At the ωB97M-V//ωB97X-D3(BJ) level, the silylation channel of the gas-phase GaF3 + SiH4 reaction leading to Ga(SiH3)F2 + HF (remark: not checked against measurements) shows a 298 K activation enthalpy for the singlet channel measured from the separated-reactant asymptote of 113.8 kJ/mol. According to r2SCAN with HSE06 band edges, an interstitial F atom (F_i) in zincblende zinc selenide in F-43m (remark: a lower state may be missing; the host's gap may be too narrow) has a transition level (+1/-1) above E_v of 0.31 eV and a transition level (+1/-1) below E_c of 2.11 eV. According to r2SCAN+SOC + Boltzmann transport, LuNi2Si2 in I4/mmm (remark: the same calculation in r2SCAN missed its lab check) has a phonon-limited electrical resistivity along a at 373 K of 26.6 μΩ·cm, a c-axis phonon-limited resistivity at 373 K of 14.8 μΩ·cm and a directionally averaged electron-phonon resistivity at 373 K of 21.0 μΩ·cm. According to HISS, interstitial O in amorphous Ga-Zn oxide (Ga:Zn = 2:1) (at a site where it rests at charge 0 as a peroxide ion, with O bonded to Ga at 1.89 Å, Ga at 2.00 Å, Zn at 2.45 Å, and O bonded to Zn at 1.97 Å, Ga at 2.07 Å, Fermi level at the conduction band minimum, against ½O2) (remark: a learned potential made the glass; not checked against measurements, and a related check on crystals missed; a single hole may be bound too weakly; one site in one model) has a formation energy at charge -1 of -0.10 eV. At the ωB97M-V/SMD//B3LYP-D4 level, the aqueous-phase reaction of HF2⁻ with Ge(GeH3)(OH)2-GeH3 (Ge cluster model) that breaks the Ge-Ge bond (3 further explicit waters, etchant at 1 mol/L, associative path) (remark: this method missed its lab check) shows a reactant complex (RC) electronic energy relative to infinitely separated reactants of -42.2 kJ/mol, an electronic energy change from the separated reactants to the first transition state (forming the Ge-F bond) of -16.3 kJ/mol, an electronic energy change on forming the intermediate adduct from the isolated reactants of -26.1 kJ/mol, an electronic energy of the second transition state relative to the separated reactants (Ge-Ge breaks and H transfer) of 70.4 kJ/mol and an electronic energy of the post-reactive complex measured from the reactants at infinite separation of -59.4 kJ/mol. According to DFT-PBEsol, anatase TiO2 with 1 Mg for Ti and 1 O vacancy in 12 formula units (lowest arrangement found, stress-free, space group P1, the ideal anatase cell's axes a ≤ b) (remark: not checked against measurements; an anion lies between two sites, so this means little; includes local shifts around the defects) has a site-averaged Ti polar displacement δ_a of 0.005 Å, an avg. Ti polar shift ∥ b of 0.071 Å, an average c-axis polar displacement of titanium atoms of 0.051 Å and an ionic dipole moment per unit volume from formal charges of 13.9 μC cm⁻². According to RPBE//rev-vdW-DF2, CH2C(O)CHC(CH2)O adsorbed on Mo(321) (remark: the same calculation in rev-vdW-DF2 missed its lab check) has a ΔE_f (vs. CH4(g), H2O(g), H2(g)) of 5.09 eV. According to DFT (r2SCAN), an O atom (bonded to 1 In, 2 Ga and 1 Zn at 1.87 to 2.40 Å) in amorphous InGaZnO4 with a low mass density of 5.53 g cm⁻³ (defect-free, quenched sample 8) (remark: such values missed their lab check; a learned potential made the glass) has a C_Q(¹⁷O) of 3.44 MHz and a quadrupolar asymmetry parameter η_Q of 0.57.